Simulation summary

At the PET-MAD-S 1.6 (machine-learned potential) level, Zn3STe2 [C222] shows a bulk elastic modulus of 54 GPa.

At the PBEsol level, monoclinic Sc3InO6 [Pc, No. 7] shows an effective mass of electrons of 0.57 m_e.